{"formula": "MoO3", "sg": "Pna21", "case": "at 600 K", "xc": "r2SCAN", "frequency below which phonons contribute 50% of κL [1/cm]": 116, "frequency below which phonons contribute 90% of κL [1/cm]": 694}
{"formula": "LiBF4·H2O", "sg": "Pnna, orthorhombic", "case": "O 1s photoelectron line, reference: IrO2, in space group 136", "xc": "r2SCAN", "EB referred to the valence-band maximum (VBM) [eV]": 530.34, "core-level ΔEb [eV]": 0.34, "initial-state term of the binding energy shift ΔEB [eV]": -4.22, "final-state contribution to the core-level shift [eV]": 4.56}
{"formula": "mercury gallium selenide (HgGa2Se2)", "sg": "R-3m, rhombohedral", "xc": "r²SCAN + SOC", "a-axis Seebeck coefficient αa (undoped, T = 900 K) [μV/K]": -720, "Sc (undoped, 900 K) [μV/K]": 290}
{"formula": "Ba2YInTe5", "sg": "Cmc21", "xc": "r2SCAN", "index of refraction for a-polarized light": 2.820, "nb": 2.653, "refractive index nc (E ∥ c)": 2.773}
{"formula": "cadmium vanadium oxide (Cd2V2O7)", "sg": "C2/m, monoclinic", "case": "at a temperature of 300 K", "xc": "r2SCAN", "κL,a [W/m-K]": 2.8, "lattice thermal conductivity κl in the b direction [W/m-K]": 2.2, "c-axis lattice thermal conductivity [W/m-K]": 2.7}
{"formula": "Ga4As3P", "sg": "P-43m, cubic", "xc": "r2SCAN", "Froehlich coupling parameter of the electron polaron": 0.071, "polaronic binding energy of a conduction electron [meV]": 2.8, "m*_pol (electron) [m0]": 0.073, "hole Fröhlich coupling constant": 0.164, "E_bind of the hole polaron [meV]": 6.4, "polaron-renormalised hole mass [m0]": 0.41}
{"formula": "BaSr2S3", "sg": "P-3m1", "case": "electrons", "xc": "r²SCAN + SOC", "thermopower S with 1e+18 carriers/cm³ at 900 K [μV/K]": -644, "thermopower S with 1e+19 carriers/cm³ at 900 K [μV/K]": -446, "thermopower S with 1e+20 carriers/cm³ at 900 K [μV/K]": -252, "thermopower S with 1e+21 carriers/cm³ at 900 K [μV/K]": -87}
{"formula": "calcium molybdenum oxide (Ca2MoO4)", "sg": "Pbca, orthorhombic", "xc": "r²SCAN+U", "frequency of the highest phonon mode [1/cm]": 741, "arithmetic mean of the phonon frequencies [1/cm]": 327, "Debye temperature from the mean phonon frequency [K]": 628, "largest phonon band gap [1/cm]": 35, "ZPVE [meV/atom]": 60.9, "constant-volume specific heat capacity at 298 K [kJ/(kg K)]": 0.581}
{"formula": "MgSb4Se7", "sg": "C2/m, monoclinic", "case": "holes", "xc": "r²SCAN + SOC", "remark": "The undoped crystal's own electrons and holes change the coefficient by 10 μV/K or more up to 10¹⁸ per cm³ at 600 K and up to 10¹⁹ at 900 K, and the second set's often at heavier doping and lower temperature too. Those values, of which some even have their sign reversed, hang on the gap, and on giving electrons and holes the same relaxation time. r2SCAN usually makes a gap too narrow. HSE06 gives these bands a gap of 0.58 eV", "thermopower S with 1e+18 carriers/cm³ at 300 K [μV/K]": 507, "thermopower S with 1e+19 carriers/cm³ at 300 K [μV/K]": 330, "thermopower S with 1e+20 carriers/cm³ at 300 K [μV/K]": 195, "thermopower S with 1e+21 carriers/cm³ at 300 K [μV/K]": 66}
{"formula": "cesium neodymium sulfide (CsNdS2)", "sg": "R-3m, rhombohedral", "case": "holes", "xc": "HSE06", "peak thermoelectric power factor per relaxation time at 300 K [×10¹⁰ W/(m K² s)]": 15, "peak thermoelectric power factor per relaxation time at 600 K [×10¹⁰ W/(m K² s)]": 42, "peak thermoelectric power factor per relaxation time at 900 K [×10¹⁰ W/(m K² s)]": 63}
{"formula": "orthorhombic Ca2Ge", "case": "at a temperature of 300 K", "xc": "r2SCAN", "third-order force as a percentage of the second-order force for classical thermal displacements": 18, "4ph percentage of the scattering rate of heat-carrying modes": 8, "off-diagonal contribution to lattice thermal conductivity in percent": 11}
{"formula": "InCr(BO3)2", "sg": "R-3, rhombohedral", "xc": "r²SCAN+U", "average volume per atom [Å³/atom]": 9.6}
{"formula": "Ba-Pd-Pt-In compound Ba2PdPtIn4", "sg": "Amm2, orthorhombic", "xc": "PBEsol + SOC", "ωp (E ∥ a) [eV]": 3.7, "plasma frequency along the b axis [eV]": 3.6, "plasma frequency ωp along c [eV]": 3.8}
{"formula": "sulvanite-type Cu3TaSe4", "sg": "P-43m", "case": "at 300 K", "xc": "r2SCAN", "third-order force as a percentage of the second-order force for classical thermal displacements": 19, "4ph percentage of the scattering rate of heat-carrying modes": 10, "off-diagonal contribution to lattice thermal conductivity in percent": 2}
{"formula": "Zn2SiSe4", "sg": "I-42m, tetragonal", "case": "electrons as charge carriers", "xc": "HSE06 + SOC", "thermopower S with 1e+18 carriers/cm³ at 600 K [μV/K]": -396, "thermopower S with 1e+19 carriers/cm³ at 600 K [μV/K]": -208, "thermopower S with 1e+20 carriers/cm³ at 600 K [μV/K]": -75}
{"formula": "Zr2AsPS2", "sg": "Imm2", "case": "P 2p core level, reference: CoP, in space group 62", "xc": "r2SCAN", "binding energy below the Fermi energy [eV]": 127.82, "core-level ΔEb [eV]": -1.68, "initial-state term of the binding energy shift ΔEB [eV]": -1.80, "final-state contribution to the core-level shift [eV]": 0.12}